{"compound": "Ga5P2Sb3", "space_group": "Imm2", "system": "(010) surface, 10.3 Å film", "method": "DFT-r2SCAN", "surface energy per unit area [J/m2]": 0.56}
{"compound": "(100)-oriented monoclinic Ca2CuF8 surface", "space_group": "#12", "system": "13.3 Å thick layer", "method": "SevenNet-0+D3(BJ) (machine-learned potential)", "surface energy per unit area [J/m2]": 0.65}
{"compound": "Ta2Nb2Mn", "space_group": "I4/mmm", "system": "(001) surface, 8.1 Å film", "method": "TM", "remark": "doubtful: it includes the strain energy of another functional's geometry", "surface energy per unit area [J/m2]": 3.15}
{"compound": "(010)-oriented monoclinic Rb2BaSn2Se4 surface", "space_group": "#12", "system": "8.5 Å thick layer", "method": "DFT-r2SCAN", "surface energy per unit area [J/m2]": 0.25}
{"compound": "(001)-oriented tetragonal Cs2VF4 surface", "space_group": "#139", "system": "21.9 Å thick layer", "method": "DFT-HSE06", "remark": "not the ground state", "surface energy per unit area [J/m2]": 0.07}
{"compound": "(101)-oriented tetragonal BaRh2B2 surface", "space_group": "#139", "system": "11.0 Å thick layer", "method": "rMS-RPBEl", "remark": "doubtful: it includes the strain energy of another functional's geometry", "surface energy per unit area [J/m2]": 1.41}
{"compound": "(10-10)-oriented hexagonal Ti6ZnAs2 surface", "space_group": "#189", "system": "11.9 Å thick layer", "method": "SCAN+rVV10", "remark": "doubtful: it includes the strain energy of another functional's geometry", "surface energy per unit area [J/m2]": 2.22}
{"compound": "CaMgAuAl", "space_group": "C2/m", "system": "(110) surface, 8.1 Å film", "method": "PET-MAD-S 1.6 (machine-learned potential)", "surface energy per unit area [J/m2]": 1.12}
{"compound": "(100)-oriented tetragonal LiCaAs surface", "space_group": "#129", "system": "10.5 Å thick layer", "method": "DFT (LDA)", "remark": "doubtful: it includes the strain energy of another functional's geometry", "surface energy per unit area [J/m2]": 1.01}
{"compound": "(10-10)-oriented trigonal Li3CeSb2 surface", "space_group": "#164", "system": "15.7 Å thick layer", "method": "PET-OMat-S (machine-learned potential)", "surface energy per unit area [J/m2]": 0.84}
{"compound": "Sc6Ge2PTe3", "space_group": "C2/m", "system": "(010) surface, 17.7 Å film", "method": "HISS", "remark": "doubtful: it includes the strain energy of another functional's geometry", "surface energy per unit area [J/m2]": 1.31}
{"compound": "(11-20)-oriented trigonal LiGeBiTe3 surface", "space_group": "#156", "system": "6.4 Å thick layer", "method": "DFT (LDA)", "remark": "doubtful: it includes the strain energy of another functional's geometry", "surface energy per unit area [J/m2]": 0.53}
{"compound": "LiBi3O4At2", "space_group": "Amm2", "system": "(110) surface, 5.9 Å film", "method": "r2SCAN+D3(BJ)", "surface energy per unit area [J/m2]": 0.63}
{"compound": "(010)-oriented orthorhombic Zr2Ru3PdSi3 surface", "space_group": "#38", "system": "21.7 Å thick layer", "method": "r2SCAN+D3(BJ)", "surface energy per unit area [J/m2]": 2.80}
{"compound": "(100)-oriented orthorhombic Fe3Al2 surface", "space_group": "#43", "system": "8.6 Å thick layer", "method": "DFT-HSE06", "remark": "doubtful: it includes the strain energy of another functional's geometry", "surface energy per unit area [J/m2]": 1.64}
{"compound": "(101)-oriented tetragonal Sr3Co2O4Cl2 surface", "space_group": "#139", "system": "7.6 Å thick layer", "method": "MACE-MPA-0 (machine-learned potential)", "surface energy per unit area [J/m2]": 0.69}